First-principles data

Be on Al's site in α-Al2O3 (R-3c) (charge -1, Be relaxed off the site, no free-carrier scattering, 1e20 defects/cm³, averaged over directions) was studied in r²SCAN + T-matrix and Boltzmann transport (remark: this method missed its lab check on dopants that give free carriers; the defect's scattering is probably a little low), where its κ_L reduction at room temperature equals 12 % and its 1/κ_defective − 1/κ_pristine at room temperature equals 3.6 m K/kW.

Carbon on the arsenic site in gallium(III) arsenide (1×10²⁰ cm⁻³ of defects in the -1 charge state, neglecting phonon-carrier scattering) was studied in HSE06 (partly with r²SCAN force constants) + T-matrix and Boltzmann transport (remark: the same calculation in r2SCAN missed its lab check on dopants that give free carriers; the defect's scattering is probably a little low), where its κ_L reduction at room temperature equals 29 % and its 1/κ_defective − 1/κ_pristine at room temperature equals 8.8 m K/kW.

Within PBEsol (partly with r²SCAN force constants) + T-matrix and Boltzmann transport, silicon on the tin site in rutile stannic oxide (uncharged defects at 1E20/cm3, mean over crystal directions) (remark: the same calculation in r2SCAN missed its lab check) is found to have a κ_L reduction at room temperature of 18 % and a 1/κ_defective − 1/κ_pristine at room temperature of 5.8 m K/kW.

Within PBEsol (partly with r²SCAN force constants) + T-matrix and Boltzmann transport, V on C's site in 4H-SiC (P63mc) (4H polytype, quasi-cubic (k) C site, neutral, 3 unpaired electrons, V relaxed off the site, like an interstitial beside a vacancy, 1e20 defects/cm³, averaged over directions) (remark: the same calculation in r2SCAN missed its lab check; leaves out scattering by the defect's spin or reorientation; from a small supercell, whose images affect the defect strongly) is found to have a κ_L reduction at room temperature of 64 % and a 1/κ_defective − 1/κ_pristine at room temperature of 4.1 m K/kW.

Within r²SCAN + T-matrix and Boltzmann transport, molybdenum at an interstitial site in cubic carbon (Fd3̄m, No. 227) (neutral defects at 1e20 cm⁻³) (remark: this method missed its lab check) is found to have a κ_L reduction at room temperature of 83 % and a 1/κ_defective − 1/κ_pristine at room temperature of 2.1 m K/kW.

Yttrium on the indium site in c-indium(III) oxide (C2 site of the In sublattice, no net charge, 1x10^20 defects per cm^3) was studied in HSE06 (partly with r²SCAN force constants) + T-matrix and Boltzmann transport (remark: the same calculation in r2SCAN missed its lab check), where its κ_L reduction at room temperature equals 1.1 % and its 1/κ_defective − 1/κ_pristine at room temperature equals 0.89 m K/kW.

A substitutional antimony dopant in silicon (1×10²⁰ cm⁻³ of defects in the +1 charge state, neglecting phonon-carrier scattering) was studied in HSE06 (partly with r²SCAN force constants) + T-matrix and Boltzmann transport (remark: the same calculation in r2SCAN missed its lab check on dopants that give free carriers), where its κ_L reduction at room temperature equals 55 % and its 1/κ_defective − 1/κ_pristine at room temperature equals 7.0 m K/kW.

Fluorine at an interstitial site in c-boron arsenide (1×10²⁰ cm⁻³ of defects in the -1 charge state, neglecting phonon-carrier scattering) was studied in PBEsol (partly with r²SCAN force constants) + T-matrix and Boltzmann transport (remark: the same calculation in r2SCAN missed its lab check on dopants that give free carriers), where its κ_L reduction at room temperature equals 79 % and its 1/κ_defective − 1/κ_pristine at room temperature equals 2.9 m K/kW.

Within r²SCAN + T-matrix and Boltzmann transport, cobalt on the aluminum site in aluminum nitride (1×10^20 uncharged defects per cm³, each with 4 unpaired electrons, mean over directions) (remark: this method missed its lab check; leaves out scattering by the defect's spin or reorientation) is found to have a κ_L reduction at room temperature of 49 % and a 1/κ_defective − 1/κ_pristine at room temperature of 2.8 m K/kW.

Within HSE06 (partly with r²SCAN force constants) + T-matrix and Boltzmann transport, O on P's site in zinc-blende BP (F-43m) (charge -1, O relaxed off the site, no free-carrier scattering, 1e20 defects/cm³) (remark: the same calculation in r2SCAN missed its lab check on dopants that give free carriers; from a small supercell, whose images affect the defect strongly) is found to have a κ_L reduction at room temperature of 71 % and a 1/κ_defective − 1/κ_pristine at room temperature of 4.5 m K/kW.

Within PBEsol (partly with r²SCAN force constants) + T-matrix and Boltzmann transport, silicon on the gallium site in rhombohedral indium gallium zinc oxide (R3m, No. 160) (ordered host, defect charge +1, defect density 1E20/cm³, carrier scattering of phonons omitted, direction-averaged) (remark: the same calculation in r2SCAN missed its lab check on dopants that give free carriers; the defect's scattering is probably a little low; the real, disordered material conducts heat much less well; probably a little high, from the phonon mesh) is found to have a κ_L reduction at room temperature of 5.2 % and a 1/κ_defective − 1/κ_pristine at room temperature of 2.3 m K/kW.

Nb on In's site in zinc-blende InP (F-43m) (neutral, 2 unpaired electrons, 1e20 defects/cm³) was studied in HSE06 (partly with r²SCAN force constants) + T-matrix and Boltzmann transport (remark: the same calculation in r2SCAN missed its lab check; leaves out scattering by the defect's spin or reorientation; from a small supercell, whose images affect the defect strongly), where its κ_L reduction at room temperature equals 38 % and its 1/κ_defective − 1/κ_pristine at room temperature equals 8.6 m K/kW.

Arsenic on the gallium site in monoclinic gallium(III) oxide (1×10²⁰ defects per cm³ on octahedral gallium sites, each of charge +2, ignoring scattering by free electrons and holes, mean over crystal directions) was studied in HSE06 (partly with r²SCAN force constants) + T-matrix and Boltzmann transport (remark: the same calculation in r2SCAN missed its lab check on dopants that give free carriers; the defect's scattering is probably a little low; probably a little high, from the phonon mesh), where its κ_L reduction at room temperature equals 7.4 % and its 1/κ_defective − 1/κ_pristine at room temperature equals 4.9 m K/kW.

O on P's site in zinc-blende AlP (F-43m) (charge -1, O relaxed off the site, no free-carrier scattering, 1e20 defects/cm³) was studied in PBEsol (partly with r²SCAN force constants) + T-matrix and Boltzmann transport (remark: the same calculation in r2SCAN missed its lab check on dopants that give free carriers; the defect's scattering is probably a little low), where its κ_L reduction at room temperature equals 49 % and its 1/κ_defective − 1/κ_pristine at room temperature equals 12 m K/kW.

Within PBEsol (partly with r²SCAN force constants) + T-matrix and Boltzmann transport, Ca on In's site in zinc-blende InAs (F-43m) (charge -1, no free-carrier scattering, 1e20 defects/cm³) (remark: the same calculation in r2SCAN missed its lab check on dopants that give free carriers; the defect's scattering is probably a little low; the host's gap nearly or wholly closes in this functional) is found to have a κ_L reduction at room temperature of 54 % and a 1/κ_defective − 1/κ_pristine at room temperature of 57 m K/kW.

Within HSE06 (partly with r²SCAN force constants) + T-matrix and Boltzmann transport, antimony on the boron site in c-boron nitride (1 × 10²⁰ cm⁻³ defects in the +1 charge state, 1 unpaired electron each, excluding scattering by free carriers) (remark: the same calculation in r2SCAN missed its lab check on dopants that give free carriers; the defect's scattering is probably a little low; leaves out scattering by the defect's spin or reorientation; from a small supercell, whose images affect the defect strongly) is found to have a κ_L reduction at room temperature of 69 % and a 1/κ_defective − 1/κ_pristine at room temperature of 2.4 m K/kW.

Within HSE06 (partly with r²SCAN force constants) + T-matrix and Boltzmann transport, C on Al's site in AlSb (F-43m) (charge +1, no free-carrier scattering, 1e20 defects/cm³) (remark: the same calculation in r2SCAN missed its lab check on dopants that give free carriers; the defect's scattering is probably a little low) is found to have a κ_L reduction at room temperature of 53 % and a 1/κ_defective − 1/κ_pristine at room temperature of 16 m K/kW.

Ba on Ga's site in wurtzite GaN (P63mc) (charge -1, no free-carrier scattering, 1e20 defects/cm³, averaged over directions) was studied in PBEsol (partly with r²SCAN force constants) + T-matrix and Boltzmann transport (remark: the same calculation in r2SCAN missed its lab check on dopants that give free carriers; the defect's scattering is probably a little low; from a small supercell, whose images affect the defect strongly), where its κ_L reduction at room temperature equals 65 % and its 1/κ_defective − 1/κ_pristine at room temperature equals 8.4 m K/kW.

Phosphorus on the magnesium site in magnesia (1×10²⁰ cm⁻³ of defects in the +1 charge state, neglecting phonon-carrier scattering) was studied in PBEsol (partly with r²SCAN force constants) + T-matrix and Boltzmann transport (remark: the same calculation in r2SCAN missed its lab check on dopants that give free carriers; the defect's scattering is probably a little low), where its κ_L reduction at room temperature equals 24 % and its 1/κ_defective − 1/κ_pristine at room temperature equals 5.9 m K/kW.

Within HSE06 (partly with r²SCAN force constants) + T-matrix and Boltzmann transport, arsenic on the zinc site in zinc(II) oxide (charge state +3, free-carrier scattering neglected, defect concentration 1 × 10²⁰ cm⁻³, directionally averaged) (remark: the same calculation in r2SCAN missed its lab check on dopants that give free carriers; the defect's scattering is probably a little low) is found to have a κ_L reduction at room temperature of 49 % and a 1/κ_defective − 1/κ_pristine at room temperature of 18 m K/kW.

Within PBEsol (partly with r²SCAN force constants) + T-matrix and Boltzmann transport, a substitutional platinum dopant in germanium (neutral defects at 1e20 cm⁻³) (remark: the same calculation in r2SCAN missed its lab check; rough, as its electronic state depends on the k-points; the host's gap nearly or wholly closes in this functional; rough, as an atom is too loosely held to be harmonic; the force constants are rough) is found to have a κ_L reduction at room temperature of 73 % and a 1/κ_defective − 1/κ_pristine at room temperature of 53 m K/kW.

Carbon on the aluminum site in aluminum arsenide (1×10²⁰ cm⁻³ of defects in the +1 charge state, neglecting phonon-carrier scattering) was studied in r²SCAN + T-matrix and Boltzmann transport (remark: this method missed its lab check on dopants that give free carriers; the defect's scattering is probably a little low), where its κ_L reduction at room temperature equals 51 % and its 1/κ_defective − 1/κ_pristine at room temperature equals 10 m K/kW.